Computed values

[HSE06 on r2SCAN geometries] amorphous Ga-Zn-O with Ga:Zn = 1:5, O atom (bonded to 1 Ga and 2 Zn; 3.72 Å from the defect) at interstitial H (charge -1; as H on metal; nearest metals Zn at 1.6 Å, Zn at 1.7 Å, Zn at 3.2 Å, Zn at 3.2 Å and Zn at 3.2 Å) (remark: such values missed their lab check; a learned potential made the glass; usually not the lowest form at this charge; the sign means little, as η is near 1): ¹⁷O QCC (C_Q) = -4.94 MHz